Computed values

Crystal & System & Method & Remark & Result \\
\hline
SiO$_{2}$(101) surface (α-cristobalite) bearing 4.9 OH/nm² as single silanols & reaction O-Hf(NEtMe)3* → O-HfH(NEtMe)2* + MeN=CHMe (β-hydride elimination; following O-H* + Hf(NEtMe)4 → O-Hf(NEtMe)3* + HNEtMe; the grafted Hf is bonded to one O and one OH of the surface), 1.63 nm² supercell & ωB97M-V//r2SCAN+rVV10 & not checked against measurements; the saddle may be that of another motion & E$_{a}$ 1.68 eV; reverse activation barrier measured from the adsorbed final state 0.42 eV; overall kinetic barrier for reaction and desorption (largest cumulative climb between any state and a later one) 2.24 eV \\
Si(111), with one CH3 on each top Si atom & etch step (*Si)3Si(CH3) + H2O(g) + H2O(g) → (*Si)2Si(CH3)(OH) + *SiH + H2O(g) (H2O breaking the Si-Si back bond, with a second H2O as the proton's relay), 1.15 nm² cell & r2SCAN+rVV10 & this method missed its lab check on barriers; a higher saddle may lie on the way; the saddle covers only a later part of the step & barrier height ΔE‡ above the adsorbed pre-reaction complex 3.47 eV; transition state energy E$_{TS}$ referenced to the free reactants 2.96 eV \\
H-terminated Si(001)-(2×1) with one subsurface Ge atom directly below the reaction site & reaction GeH4(g) + H* → GeH3* + H2(g) (exchange with a surface group; the molecule's Ge atom gives one of its own H atoms to the leaving group, and takes the surface's) at a surface Si atom, 2.36 nm² supercell & HSE06-D3(BJ)//r2SCAN+rVV10 & not checked against measurements; a lower path may exist & ΔE‡ (from the adsorbed state) 2.16 eV; relative energy of the transition state (zero = separated reactants) 1.86 eV; reverse activation barrier measured from the adsorbed final state 2.33 eV; overall kinetic barrier for reaction and desorption (largest cumulative climb between any state and a later one) 2.16 eV \\
β-Si$_{3}$N$_{4}$(0001) with surface group densities of 6.0 nm⁻² (OH) and 6.0 nm⁻² (NH) & reaction O-H* + Ru(dmpd)2 → O-Ru(dmpd)* + Hdmpd (Ru(dmpd)2 = bis(2,4-dimethylpentadienyl)ruthenium), surface cell area 1.50 nm² & HSE06-D3(BJ)//r2SCAN+rVV10 & r2SCAN+rVV10 missed its lab check on barriers; a lower path may exist; the saddle may be that of another motion; the slab has a lower form & barrier height measured from the adsorbed state 1.15 eV; ΔE$_{TS}$ (vs. separated reactants) 0.19 eV \\